crystal; space group; case; method; remark; change in unrelaxed cleavage energy per Al atom with respect to the pristine crystal [eV]; maximum traction under rigid separation (estimated at the r2SCAN peak-traction opening) [GPa]; relative shift of the maximum traction from the pure-crystal value, estimated at the opening of maximum traction in r2SCAN [%]
moly disilicide (MoSi2); I4/mmm; decohesion at a (001) layer of aluminum atoms substituting for molybdenum, C11b, Al areal density 2.44 atoms/nm², i.e. 1 per 4 primitive cells of the cleavage plane, no net charge, cleavage between layers separated by 1.33 Å, symmetric Si termination; RPBE on rescaled r2SCAN geometries; not checked against measurements; -1.69; 28.7; -10.8
RuAl; Pm-3m; cleavage through a sheet of Al on Ru sites in the (110) plane, 1.99 Al per nm² or 1 per 4 primitive cells of the plane, neutral cell, cut between atomic planes 2.11 Å apart, with Ru and Al outermost on both sides; PBEsol on rescaled r2SCAN geometries; "not checked against measurements; may be of another magnetic state"; -0.90; 32.9; -5.7